{"formula": "AuSb2S2", "sg": "P21/m", "xc": "r2SCAN+rVV10", "hydrostatic bulk modulus [GPa]": 9.8, "universal anisotropy index": 19}
{"formula": "Mn4TiHf", "sg": "R3m", "xc": "DFT (r2SCAN)", "hydrostatic bulk modulus [GPa]": 41.6}
{"formula": "Ta2Sb5S12", "sg": "C2/m", "xc": "r2SCAN+rVV10", "hydrostatic bulk modulus [GPa]": 20.8, "universal anisotropy index": 11}